Mg2ZrZn (Pmma, no. 51) by r2SCAN => plasma frequency ω_p 2.57 eV, root mean square (RMS) electron velocity on the Fermi surface 3.55 ×10⁵ m/s, ρ_0 × λ 28.2 ×10⁻¹⁶ Ω m², smallest principal plasma frequency 2.46 eV, ħω_p (max) 2.71 eV, resistivity–mean free path product along the best axis 25.9 ×10⁻¹⁶ Ω m²